Simulation summary

compound; symmetry; system; theory; remark; formation energy per atom [eV/atom]; observed
Cs4Au7Sn2 intermetallic; R-3m; -; PBE; doubtful: it includes the strain energy of another functional's geometry; -0.35; -
ScIn3O6 (scandium indium oxide); Cm; -; SCAN; -; -2.29; -
ZrHfSiGeO8; I-4m2; -; PBE; -; -2.87; -
Al3Ga3Pt2Pd2La2; P-3m1; -; PET-MAD-S 1.6 (machine-learned potential); -; -0.93; -
In2GaAl3P6 (indium gallium aluminum phosphide); Cm; -; PET-MAD-S 1.6 (machine-learned potential); -; -0.56; -
WMoSi4 (tungsten molybdenum silicide); Cmme; -; PBEsol; -; -0.53; -
SO6I2; C2/c; two-dimensional structure, 1-layer slab; LDA; -; -0.96; -
K3NaTe2O6; P-3; -; SCAN; -; -1.67; -
CsLaCdN2 (cesium lanthanum cadmium nitride); Cmc21; -; PBE; doubtful: it includes the strain energy of another functional's geometry; -0.43; -
NbMoCo2Si2 (niobium molybdenum cobalt silicide); Pmn21; -; SevenNet-l3i5 (machine-learned potential); -; -0.65; -
TaSnSe4 (tantalum tin selenide); P2/m; -; rVV10; doubtful: it includes the strain energy of another functional's geometry; -0.47; -
MoWO6 (molybdenum tungsten oxide); P4mm; -; WC; doubtful: it includes the strain energy of another functional's geometry; -2.05; -
CuCrBr4 (copper chromium bromide); P2/m; -; vdW-DF2; -; -0.91; -
Al4P3As; Cm; -; r2SCAN; -; -0.71; -
GeBi2Se2Te2; R3m; sheet, 1 layer; rev-vdW-DF2; -; -0.21; -
tetragonal BaFe2As2; I4/mmm; -; PBEsol; -; -0.62; -
rutile TiO2; P42/mnm; -; PW91; doubtful: it includes the strain energy of another functional's geometry; -3.12; formation enthalpy -946.01 kJ/mol (rutile, 298 K)
InAlBi2 intermetallic; R-3m; -; rev-vdW-DF2; doubtful: it includes the strain energy of another functional's geometry; 0.11; -
Nb4C3N; Pm-3m; -; r2SCAN; -; -0.81; -
In8Ga4PNSb10; P3m1; -; PBE; doubtful: it includes the strain energy of another functional's geometry; -0.01; -
Be4TiV intermetallic; F-43m; -; r2SCAN; doubtful: it includes the strain energy of another functional's geometry; -0.28; -
rock-salt cesium iodide; -; -; PBE; doubtful: it includes the strain energy of another functional's geometry; -1.65; CsI (B2, Pm-3m): formation enthalpy -336.7 kJ/mol, or -1.745 eV/atom (298 K)
CoCuSi4; R-3m; -; PBE; doubtful: it includes the strain energy of another functional's geometry; -0.15; -
NbTaLiNaO6; R3; -; SCAN; doubtful: it includes the strain energy of another functional's geometry; -2.88; -
Al3P2As; Imm2; -; LDA; -; -0.56; -
Si2CGe; Pmn21; -; PBE+D3(BJ); doubtful: it includes the strain energy of another functional's geometry; 0.15; -
In2SeS; P-3m1; sheet, 1 layer; PBEsol+D3(BJ); doubtful: it includes the strain energy of another functional's geometry; -0.40; -
SnBiSbTe4; R3m; sheet, 1 layer; r2SCAN; doubtful: it includes the strain energy of another functional's geometry; -0.21; -
fluorite-type cobalt disilicide; -; -; PBE; doubtful: it includes the strain energy of another functional's geometry; -0.45; formation enthalpy -24.6 kcal/mol (298 K)
FeCoPt2 intermetallic; Cmmm; -; PBEsol; -; -0.13; -
MnFe2; Fmmm; -; PBEsol; -; 0.05; -
Ga2CO; R3m; -; WC; doubtful: it includes the strain energy of another functional's geometry; -0.48; -